Simulation summary

[DFT-PBEsol] AlBAs2 (R3m): computed bandgap = 0.4 eV
[DFT (LDA)] YB6 (Pm-3m), at 10 GPa: density of states within about 0.2 eV of the Fermi energy = 0.116 states/eV per atom
[GW (G₀W₀@PBE)] HfPtSi (F-43m), +1.5% biaxial strain in the (111) plane: computed minimum direct band gap = 2.354 eV
[DFT (r2SCAN)] fluorite-type platinum dialuminide (Fm-3m, cubic), (110) biaxial strain, ε = +1.6%: density of states within about 0.2 eV of the Fermi energy = 0.378 states/eV per atom, average band velocity magnitude at EF = 10.23 10⁵ m/s, direction-averaged Drude plasma frequency = 8.104 eV, mean ρ0 × λ over crystal directions = 8.245 10⁻¹⁶ Ω m², E_strained − E_unstrained = 4.876 meV per atom, average of the two in-plane principal stresses (tension taken as positive) = 2.534 GPa
[DFT-PBEsol] titanium diantimonide (I4/mcm, tetragonal), (001) biaxial strain, ε = +1%: direction-averaged Drude plasma frequency = 1.636 eV, free-carrier plasma energy in the ab plane = 1.519 eV, Drude plasma frequency for light polarized along c = 1.847 eV, mean ρ0 × λ over crystal directions = 66.61 10⁻¹⁶ Ω m², ρ0λ within the basal plane = 83.09 10⁻¹⁶ Ω m², ρλ along the c-axis = 47.70 10⁻¹⁶ Ω m²
[PBEsol on HSE06 bands + SOC] AlBN2 (Cm), -0.5% biaxial strain in the (001) plane: isotropically averaged electron mobility μe at room temperature = 147.2 cm2/V·s, average in-plane electron mobility at room temperature (strain plane) = 168.8 cm2/V·s, electron mobility μe normal to the strain plane at room temperature = 104.0 cm2/V·s
[DFT (r2SCAN)] CoRuAl2 intermetallic (P4/mmm, tetragonal), superlattice, 1/1 stacking: phonon-limited basal-plane resistivity at room temperature = 7.567 μΩ·cm, phonon resistivity ρph parallel to c at room temperature = 5.581 μΩ·cm, electron-phonon coupling strength λ = 0.205, mean free path le of conduction electrons at room temperature = 18.80 nm
[DFT-PBE] MoTaCN (P4/mmm): formation enthalpy = -0.4 eV per atom